Computed values

GGA-PBEsol gives W2NiAl3 in R-3m, No. 166 a volume of 13.5 A^3/atom.